Computed values

| Compound | Case | Functional | Remark | ¹⁷O quadrupolar coupling constant C_Q [MHz] |
|---|---|---|---|---|
| melt-quenched amorphous InGaZnO4 (quench rate 270 K/ps) | O atom (bonded to 2 Ga and 1 Zn; 3.07 Å from the defect) at interstitial H (charge +1; as a hydroxyl; nearest metals Ga at 2.4 Å, Zn at 2.5 Å, Zn at 2.6 Å, In at 2.9 Å and Zn at 2.9 Å) | HSE06 on r²SCAN geometries | such values missed their lab check; a learned potential made the glass; includes a lasting rearrangement of the glass | 5.78 |